Simulation summary

amorphous oxide of In and Ga in the atomic ratio 3:1, Ga atom (bonded to 4 O at 1.82 to 1.87 Å), defect-free, quenched sample 4; HSE06 on r2SCAN geometries (remark: such values missed their lab check; a learned potential made the glass); ⁷¹Ga QCC (C_Q): 9.6 MHz
amorphous InGaZnO4 of low density (4.75 g/cm³), Ga atom (bonded to 4 O at 1.82 to 1.94 Å), defect-free, quenched sample 4; LAK on r2SCAN geometries (remark: such values missed their lab check; a learned potential made the glass; the sign means little, as η is near 1); ⁷¹Ga QCC (C_Q): -20.9 MHz
amorphous InGaZnO_x (In/Ga/Zn molar ratio 2/2/1), Ga atom (bonded to 4 O at 1.82 to 1.89 Å) (the higher in coupling of 2 such), defect-free, quenched sample 4; LAK on r2SCAN geometries (remark: such values missed their lab check; a learned potential made the glass); ⁷¹Ga QCC (C_Q): 24.7 MHz
amorphous Ga₂O₃ (a-Ga₂O₃), Ga atom (bonded to 4 O; to 5 O without the defect; 2.24 Å from the defect) at an O vacancy (charge 0; the missing O was bonded to 4 Ga; nearest metals Ga at 1.4 Å, Ga at 2.0 Å, Ga at 2.1 Å, Ga at 2.2 Å and Ga at 3.4 Å); r²SCAN (remark: such values missed their lab check; a learned potential made the glass); ⁷¹Ga QCC (C_Q): -17.3 MHz; electric-field-gradient (EFG) asymmetry η: 0.67
amorphous InGaZnO_x (In/Ga/Zn molar ratio 1/3/2), Ga atom (bonded to 4 O at 1.83 to 1.87 Å) (the higher in coupling of 2 such), defect-free, quenched sample 5; HSE06 on r2SCAN geometries (remark: such values missed their lab check; a learned potential made the glass); ⁷¹Ga QCC (C_Q): 16.7 MHz
amorphous InGaZnO_x (In/Ga/Zn molar ratio 1/3/6), Ga atom (bonded to 4 O; 3.88 Å from the defect) at an O vacancy holding one H (charge +1; as H on metal; the missing O was bonded to 1 In and 2 Zn; nearest metals Zn at 1.9 Å, In at 2.1 Å, Zn at 2.4 Å, Zn at 3.0 Å and Zn at 3.0 Å); LAK on r2SCAN geometries (remark: such values missed their lab check; a learned potential made the glass); ⁷¹Ga QCC (C_Q): 26.5 MHz
amorphous In-Ga-Zn oxide (In:Ga:Zn = 3:1:2), Ga atom (bonded to 4 O at 1.82 to 1.90 Å), defect-free, quenched sample 2; r²SCAN (remark: such values missed their lab check; a learned potential made the glass); ⁷¹Ga QCC (C_Q): 10.1 MHz; electric-field-gradient (EFG) asymmetry η: 0.70
amorphous In-Ga-Zn oxide (In:Ga:Zn = 1:4:1), Ga atom (bonded to 4 O at 1.82 to 1.86 Å), defect-free, quenched sample 1; r2SCAN with semicore states (remark: such values missed their lab check; a learned potential made the glass); ⁷¹Ga QCC (C_Q): 10.1 MHz
amorphous oxide of Ga and Zn in the atomic ratio 5:1, Ga atom (bonded to 4 O at 1.84 to 1.91 Å), defect-free, quenched sample 2; r2SCAN with semicore states (remark: such values missed their lab check; a learned potential made the glass); ⁷¹Ga QCC (C_Q): 37.8 MHz
amorphous InGaZnO_x (In/Ga/Zn molar ratio 5/1/3), Ga atom (bonded to 4 O at 1.80 to 1.92 Å), defect-free, quenched sample 1; LAK on r2SCAN geometries (remark: such values missed their lab check; a learned potential made the glass); ⁷¹Ga QCC (C_Q): -19.1 MHz
amorphous In-Ga-Zn oxide (In:Ga:Zn = 2:3:1), Ga atom (bonded to 5 O; 3.52 Å from the defect) at interstitial H (charge +1; as a hydroxyl; nearest metals Ga at 2.4 Å, In at 2.4 Å, Zn at 2.5 Å, Ga at 2.6 Å and Ga at 2.9 Å); r²SCAN (remark: such values missed their lab check; a learned potential made the glass; the sign means little, as η is near 1); ⁷¹Ga QCC (C_Q): -8.4 MHz; electric-field-gradient (EFG) asymmetry η: 0.94
amorphous InGaZnO_x (In/Ga/Zn molar ratio 2/1/1), Ga atom (bonded to 6 O; 3.95 Å from the defect) at an O vacancy holding two H (charge 0; as two H on metals; the missing O was bonded to 1 In, 1 Ga and 2 Zn; nearest metals In at 1.9 Å, Ga at 2.0 Å, Zn at 2.1 Å, Zn at 2.2 Å and Zn at 3.6 Å); HSE06 on r2SCAN geometries (remark: such values missed their lab check; a learned potential made the glass); ⁷¹Ga QCC (C_Q): -15.9 MHz
amorphous In-Ga oxide (In:Ga = 1:1), Ga atom (bonded to 4 O; 3.34 Å from the defect) at interstitial H (charge -1; as a hydroxyl; nearest metals Ga at 2.6 Å, In at 2.6 Å, In at 2.6 Å, In at 2.7 Å and In at 3.2 Å); r²SCAN (remark: such values missed their lab check; a learned potential made the glass; it may ionize in a larger cell; metals trap two of the electrons, and in HSE06 such forms are almost never as stable as charge +1); ⁷¹Ga QCC (C_Q): -20.6 MHz; electric-field-gradient (EFG) asymmetry η: 0.49
amorphous InGaZnO_x (In/Ga/Zn molar ratio 1/1/4), Ga atom (bonded to 4 O; 3.27 Å from the defect) at an O vacancy holding two H (charge +2; as one H on metal and a hydroxyl; the missing O was bonded to 1 Ga and 2 Zn; nearest metals Ga at 1.8 Å, Zn at 1.9 Å, Zn at 2.9 Å, Ga at 3.3 Å and Zn at 3.4 Å); LAK on r2SCAN geometries (remark: such values missed their lab check; a learned potential made the glass); ⁷¹Ga QCC (C_Q): -8.6 MHz
amorphous InGaZnO_x (In/Ga/Zn molar ratio 1/2/1), Ga atom (bonded to 5 O; 3.09 Å from the defect) at an O vacancy holding one H (charge +1; as H on metal; the missing O was bonded to 1 In, 1 Ga and 1 Zn; nearest metals Ga at 1.8 Å, In at 2.1 Å, Zn at 2.5 Å, Ga at 2.8 Å and Zn at 3.4 Å); LAK on r2SCAN geometries (remark: such values missed their lab check; a learned potential made the glass); ⁷¹Ga QCC (C_Q): 8.3 MHz
amorphous InGaZnO_x (In/Ga/Zn molar ratio 4/2/3), Ga atom (bonded to 4 O; 2.80 Å from the defect) at interstitial H (charge -1; as a hydroxyl; nearest metals Ga at 2.4 Å, Zn at 2.5 Å, Ga at 2.8 Å, Ga at 2.9 Å and In at 3.0 Å); HSE06 on r2SCAN geometries (remark: such values missed their lab check; a learned potential made the glass; it may ionize in a larger cell; metals trap two of the electrons, and in HSE06 such forms are almost never as stable as charge +1; includes a lasting rearrangement of the glass); ⁷¹Ga QCC (C_Q): 13.3 MHz